DFT results

baddeleyite-type hafnium oxide, As_O, threefold O site, charge +5, As relaxed off the site, like an interstitial beside a vacancy | r2SCAN | d(As–O) for the nearest O atom among the neighbours of As and of its original site 1.79 Å | As–O bond-stretching force constant (closest O atom among the neighbours of As and of its original site) 16.6 eV/Å² | d(As–O) for the 2nd closest O neighboring As or its starting site 1.83 Å | As–O bond-stretching force constant k (2nd closest O among the neighbours of As and of its original site) 12.4 eV/Å² | arsenic–oxygen separation (3rd closest O atom neighbouring As or its initial position) 1.84 Å | radial force constant for the 3rd shortest As–O contact (counting O atoms neighbouring As or its unrelaxed site) 10.7 eV/Å²